{"compound": "TaSn2S5Se", "system": "neutral Se vacancy (V_Se) in a sheet, cell size N_atoms = 36", "method": "GGA-PBEsol", "density of states within about 0.4 eV of the Fermi energy [states/eV per atom]": 0.175}